Simulation summary

tBuOH adsorbed on bare TiN(100), adsorbed as the whole molecule, 0.86 per square nanometre / vdW-DF2 / shortest bond from adsorbate O to surface Ti: 2.34 Å
iPrOH adsorbed on bare anatase TiO2(101), adsorbed as the whole molecule, 0.86 per square nanometre / r²SCAN+rVV10 / shortest bond from adsorbate O to surface Ti: 2.20 Å / shortest hydrogen bond (O-H···O, from the adsorbate's H to the acceptor): 2.30 Å / largest change in C-O bond length on adsorption: 0.032 Å / largest change in O-H bond length on adsorption: 0.011 Å